First-principles data

Calculations on a free-standing (010) film of 6 cation layers cut from polar orthorhombic (Pca21) ZrO2 (polar axis c, 2×1 cell, bare) with HSE06 on r2SCAN+rVV10 geometries (remark: not checked against measurements; the k-mesh can miss a band edge) yield a two-surface average ionization energy (IE) of 8.76 eV, a mean electron affinity of the two faces of 3.61 eV and a calculated E_gap (counting any surface states) of 5.2 eV.
Calculations on a Pbcn HfO2 (111) slab in vacuum (5 cation layers) (indexed on a 4.9 × 5.7 × 5.2 Å cell, at +3% biaxial strain, bare) with r2SCAN+rVV10 (remark: not checked against measurements; the k-mesh can miss a band edge) yield a two-surface average ionization energy (IE) of 6.86 eV, a mean electron affinity of the two faces of 2.53 eV and a calculated E_gap (counting any surface states) of 4.3 eV.
With one-shot HSE06 on r2SCAN+rVV10 orbitals and geometries, we obtain for a freestanding anatase (I41/amd) TiO2 (001) slab with 6 cation layers (in-plane lattice relaxed, with areas as cut, bare) (remark: this method missed its lab check; the k-mesh can miss a band edge) an ionisation energy I from bulk E_v (mean of top and bottom faces) of 8.17 eV.
With one-shot HSE06 on r2SCAN+rVV10 orbitals and geometries, we obtain for a free-standing (100) film of 6 cation layers cut from cubic (fluorite, Fm-3m) CeO2 (with 3 H2O taken up on each face per 29 Å² cell) (remark: this method missed its lab check; some molecules are loosely bound and turn easily; sensitive to the arrangement of H; the k-mesh can miss a band edge) an IE from the bulk valence band edge (higher-E_vac face) of 7.56 eV and a bulk-based ionization potential (IP) of the surface with lower E_vac of 7.28 eV.